{"formula": "cubic spinel ZnGa2O4", "case": "zinc-site beryllium (BeZn), 1 in 4", "xc": "DFT (PBEsol)", "substitution energy [eV]": -1.43}
{"formula": "tetragonal Mg5Pd4Ni (110) surface", "sg": "P4/mmm, #123", "case": "8.5 Å film", "xc": "DFT (PBEsol)", "remark": "doubtful", "density of states within about 0.2 eV of the Fermi level [states/eV per atom]": 0.397}
{"formula": "tetragonal Nb5S2", "sg": "I4/mmm, #139", "case": "neutral niobium vacancy (VNb) (4-fold site), 35-atom cell, Nb-rich", "xc": "DFT (r2SCAN)", "formation energy [eV]": 1.38}
{"formula": "monoclinic Cd4HgS3Te2", "sg": "Cm, #8", "case": "neutral antisite mercury on the tellurium sublattice (HgTe) (next to 2 Cd and 2 Hg), 30-atom cell", "xc": "hybrid DFT (HSE06)", "mean outward shift of the defect site's first shell of neighbours [Å]": -0.023, "largest shift of a host atom [Å]": 0.800}
{"formula": "rhombohedral Ba3W2O9", "sg": "R-3c, #167", "xc": "hybrid DFT (HSE06)", "calculated widest gap near the Fermi level [eV]": 5.028, "calculated gap between filled and empty levels [eV]": 5.028}
{"formula": "Sr8PtBi5", "sg": "I-4", "xc": "TASK", "density of states within about 0.4 eV of the Fermi level [states/eV per atom]": 0.513}
{"formula": "rhombohedral Ir3Cu2", "sg": "R-3m, #166", "xc": "DFT (PBEsol)", "lowest optical phonon at the zone centre (negative if imaginary) [cm⁻¹]": 49.96}
{"formula": "tetragonal Ti3MoCo2", "sg": "P4/mmm, #123", "xc": "DFT (r2SCAN)", "formation energy [eV/atom]": -0.23}
{"formula": "monoclinic BaScAuSe3", "sg": "P21/m, #11", "case": "neutral antisite gold on the selenium sublattice (AuSe) (next to 3 Au, 2 Ba and 1 Sc), 24-atom cell, from the pure elements", "xc": "DFT (r2SCAN)", "formation energy [eV]": 1.90}
{"formula": "Hg2Zn3Se2Te3", "sg": "Cm", "case": "neutral Hg-on-Zn antisite (site 3 of 3), 30-atom cell", "xc": "HISS+SOC", "calculated widest gap near the Fermi level [eV]": 0.700, "calculated gap between filled and empty levels [eV]": 0.700}
{"formula": "monoclinic TiMo2Al8", "sg": "Cm, #8", "case": "molybdenum-site tungsten (WMo) (next to 12 Al), 1 in 10", "xc": "r²SCAN+rVV10", "density of states within about 0.4 eV of the Fermi level [states/eV per atom]": 0.405}
{"formula": "tetragonal MgAu6", "sg": "P4/mmm, #123", "case": "gold-site indium (InAu) (8-fold site), 1 in 24", "xc": "AM05", "remark": "doubtful: it includes the strain energy of another functional's geometry", "substitution energy [eV]": -0.75}
{"formula": "tetragonal CaHfIr (100) surface", "sg": "P4/nmm, #129", "case": "9.0 Å film", "xc": "DFT (r2SCAN)", "density of states within about 0.2 eV of the Fermi level [states/eV per atom]": 0.850}
{"formula": "tetragonal Mn4RhCo3 (100) surface", "sg": "I4/mmm, #139", "case": "4.0 Å film", "xc": "DFT (r2SCAN)", "surface energy [J/m2]": 2.14}
{"formula": "triclinic CaGe2O5", "sg": "P-1, #2", "case": "calcium-site platinum (PtCa), 1 in 4", "xc": "DD-PBE0+SOC", "calculated widest gap near the Fermi level [eV]": 3.420, "calculated gap between filled and empty levels [eV]": 3.420}
{"formula": "tetragonal In6GaBi", "sg": "P4/mmm, #123", "case": "indium-site lead (PbIn) (next to 4 Ga and 8 In), 1 in 24", "xc": "hybrid DFT (HSE06)", "remark": "doubtful: it includes the strain energy of another functional's geometry", "substitution energy [eV]": 0.18}
{"formula": "orthorhombic CaGa2Sn (001) surface", "sg": "Pnma, #62", "case": "11.3 Å film", "xc": "AM05", "calculated band gap [eV]": 0.00}
{"formula": "Nb6C5N", "sg": "P-31m", "case": "(10-10) surface, 4.6 Å film", "xc": "DFT (r2SCAN)", "work function [eV]": 4.04}
{"formula": "tetragonal Fr2PtH2", "sg": "I4/mmm, #139", "case": "platinum-site cobalt (CoPt), 1 in 5", "xc": "r²SCAN+rVV10", "net spin moment of the cell [μB]": 1, "largest spin moment on one atom [μB]": 1.151}
{"formula": "orthorhombic In4AlP3Sb2", "sg": "Imm2, #44", "xc": "DFT (r2SCAN)", "volume [Å³/atom]": 28.0}
{"formula": "triclinic Ba4Sb3As", "sg": "P1, #1", "xc": "vdW-DF-cx", "remark": "doubtful: it includes the strain energy of another functional's geometry", "energy of mixing from BaSb and BaAs in the C2/m structure [meV/atom]": 14.88}
{"formula": "orthorhombic Co2Ge3Sn", "sg": "Aem2, #39", "xc": "DFT (r2SCAN)", "density of states within about 0.4 eV of the Fermi level [states/eV per atom]": 0.471}
{"formula": "Ta4WC5", "case": "(100) film, about 14 Å thick ({211} on the underlying cubic axes), with V for the outermost Ta", "xc": "mBEEF", "remark": "doubtful", "work function [eV]": 4.52}
{"formula": "Cu4Si", "sg": "I4/m", "xc": "DFT (LDA)", "volume [Å³/atom]": 11.1}